Computed values

* Cr2ThO4 (I41/a): HSE06 hybrid DFT largest atomic moment 2.94 μB, magnetisation 0.00 T, lead of parallel spins over the best other order -231 meV per magnetic atom